Calculated properties

Crystal  System  Functional  Remark  Result
slab model of the antipolar orthorhombic Pbca HfO2 (100) surface (free-standing, 6 cation layers)  indices based on a 10.0 × 5.2 × 5.0 Å unit cell, +1.5% in-plane biaxial strain, no adsorbates  PBEsol on r²SCAN+rVV10 geometries  not checked against measurements  bulk energy change from the unstrained monoclinic (P21/c) phase to the parent crystal at the slab's strain 61.5 meV per cation
freestanding (111)-oriented cubic Fm-3m ZrO2 thin film with a thickness of 5 cation layers  at -3% biaxial strain, bare, held to its symmetry  one-shot HSE06 on r²SCAN+rVV10 orbitals and geometries  not checked against measurements  bulk energy change from the unstrained monoclinic (P21/c) phase to the parent crystal at the slab's strain 228.9 meV per cation
freestanding (111)-oriented Hf0.5Zr0.5O2 thin film 5 cation layers thick, cut from the ferroelectric orthorhombic Pca2_1 phase  unpassivated surfaces, -1.5% equibiaxial strain, polar direction c, Hf and Zr ordered in alternate layers  r²SCAN+rVV10  not checked against measurements  bulk energy change from the unstrained monoclinic (P21/c) phase to the parent crystal at the slab's strain 58.1 meV per cation; vacuum level on the side the polarization points toward minus that on the opposite side -2.16 eV